DFT results

- a Si dangling bond (backed by three N) with As in place of the Si near the interface of SiO2 on Si3N4, 2.0 Å into the amorphous Si3N4 from interface 1: HISS (remark: one site in one model; not checked against measurements) passivation reaction energy (negative if exothermic) exchanging atoms with grey As and Si (Fermi level at mid-gap of amorphous Si3N4) 0.86 eV
- As substituting for the Si atom at a dangling-bond site (three O back bonds) near the interface between SiO₂ and the polar faces of 4H-SiC, 4.6 Å into a-SiO₂ from interface 1 (a-SiO₂ on Si-face (0001) 4H-SiC): HSE06 hybrid DFT (remark: one site in one model; not checked against measurements) passivation reaction energy (negative if exothermic) exchanging atoms with grey As and Si (Fermi level at mid-gap of 4H-SiC) 1.94 eV
- a Si dangling bond (backed by two Si and one O) with As in place of the Si near the interface of HfO2/SiO2 on Si(001), 0.6 Å into the Si from interface 1, the upper (001) face of Si against SiO2: HSE06 hybrid DFT (remark: one site in one model; not checked against measurements) passivation reaction energy (negative if exothermic) exchanging atoms with grey As and Si (Fermi level at mid-gap of Si) -0.06 eV